First-principles data

| compound | symmetry | case | theory | remark | result |
|---|---|---|---|---|---|
| an adlayer of C6H6 on Mo/N-terminated β-Mo2N(001) | - | 1.08 nm² cell | RPBE//rev-vdW-DF2 | not checked against measurements; a forced packing, past saturation | average E_ads at 4.6 adsorbates/nm², negative for exothermic adsorption 1.86 eV |
| isolated neutral He–Lu diatomic system | - | lowest electronic state found, relative to the separate atoms | scalar-relativistic MP2 | not checked against measurements | pair potential V(r) at r = 0.1 Å 8863.4 eV; pair potential V(r) at r = 0.125 Å 6076.0 eV; pair potential V(r) at r = 0.15 Å 4363.5 eV; pair potential V(r) at r = 0.2 Å 2431.5 eV; pair potential V(r) at r = 0.25 Å 1467.7 eV; pair potential V(r) at r = 0.3 Å 949.8 eV |
| amorphous SiO2 with 4.1 OH per nm² | - | reaction O-H* + Hf(OtBu)4 → O-Hf(OtBu)3* + tBuOH (Hf(OtBu)4 = tetrakis(tert-butoxo)hafnium) at a full inhibitor layer of butylphosphonic acid (bound by BuPO3H2 + OH* → PC4H10O3* + H2O; 3.4 per nm²), 1.45 nm² cell | optB88-vdW//r2SCAN+rVV10 | not checked against measurements; from a constrained structure, not a true saddle; one patch of a glass that a learned potential made; other bonds change too; the slab has a lower form | apparent barrier (transition state vs. separated reactants) 5.56 eV |
| Σ9 (552)/(-1-12)[1-10] asymmetric tilt grain boundary in CsCl-type RhAl | - | - | PBEsol + Landauer transport | the same calculation in r2SCAN missed its lab check on pure metals' clean boundaries | area-normalized resistance 3.70 fΩ m²; mean electron reflectivity seen from the (552) grain 61.0 %; mean electron reflectivity seen from the (-1-12) grain 62.0 %; G/A (Landauer) 0.1663 ×10¹⁵ S/m² |
| bare TiN(100) | - | reaction IiPr → C9H15N2* + H* (by C-H scission, with the H going to the surface's N; IiPr = 1,3-diisopropylimidazol-2-ylidene), 1.16 nm² cell, gas at 10 Pa | transition-state theory on optB88-vdW//r2SCAN+rVV10 | r2SCAN+rVV10 missed its lab check on sticking probabilities; crowded by its periodic images; the product can fall back, so it assumes a further step that takes 1 s; with estimated vibrations | log10 of the net rate per site in s⁻¹ at 150 °C, ignoring competing reactions -10.6; log10 of the net rate per site in s⁻¹ at 250 °C, ignoring competing reactions -8.8; log10 of the net rate per site in s⁻¹ at 350 °C, ignoring competing reactions -7.7; log10 of the net rate per site in s⁻¹ at 450 °C, ignoring competing reactions -8.3 |
| (211) twin boundary in rutile TiO2 | - | - | r2SCAN meta-GGA | not checked against measurements; may depend on the cell's size | separation work with plain, relaxed crystal surfaces as the final state 1.76 J m-2 |
| Rh | Fm-3m | in shear on (001) along [100], other stresses relaxed | r2SCAN meta-GGA | - | shortest Rh–Rh bond length at peak stress among bonds present in the unstrained crystal 2.57 Å; largest separation of initially neighboring rhodium atoms at the highest stress reached 2.94 Å |
| TaP | I41md | free-standing 1.71 nm thick (001) film, 12 atomic layers, unlike faces with the top one Ta-terminated, 300 K, current along the more conductive in-plane <100> axis | RPBE on rescaled r2SCAN geometries | not checked against measurements; functionals differ widely on its moments | ballistic conductance per unit width at E − E_F = -0.2 eV 11.1 G₀/nm; ballistic conductance per unit width at E − E_F = -0.1 eV 9.88 G₀/nm; ballistic conductance per unit width at E − E_F = +0.1 eV 7.15 G₀/nm; ballistic conductance per unit width at E − E_F = +0.2 eV 6.20 G₀/nm |